First-principles data

According to rev-vdW-DF2, Al(CH3)3 adsorbed on Al-terminated θ-CuAl2(001) precovered with 1.6 acac per nm² (1.83 nm² cell, acac: acetylacetonate) (remark: the surface itself rearranges) has a longest Al-C bond length in the adsorbate of 2.00 angstrom.

According to rev-vdW-DF2, Al(hfac)(CH3)2 adsorbed on Cu(111) (hfac: hexafluoroacetylacetonate) has a longest Al-C bond length in the adsorbate of 1.96 angstrom, an Al–O bond length in the adsorbate of 1.88 angstrom, an O–C bond length in the adsorbate of 1.27 angstrom, a maximum C-C bond length within the adsorbate of 1.54 angstrom and a C–F bond length in the adsorbate of 1.35 angstrom.

At the rev-vdW-DF2 level, Al(CH₃)₃(ads) on (Al,Ni)-terminated NiAl(110) with Cl preadsorbed at 7.5 nm⁻² (0.94 nm² cell) shows a longest Al-C bond length in the adsorbate of 1.99 angstrom.

According to rev-vdW-DF2, Al(C₂H₅)₃Cl adsorbed on the Al/Co termination of CoAl(110) has a longest Al-C bond length in the adsorbate of 2.52 angstrom, an Al–H bond length in the adsorbate of 2.02 angstrom, a C-C bond length of the adsorbed species of 1.53 angstrom, a C–H bond length in the adsorbate of 1.14 angstrom and an Al–Cl bond length in the adsorbate of 2.34 angstrom.